Simulation summary

1. monoclinic CsRbAg2S6 (No. 5): TPSS (remark: doubtful: it includes the strain energy of another functional's geometry) ΔH_mix relative to CsAgS3 (C2/c) and RbAgS3 (C2/c) 1.136 meV atom⁻¹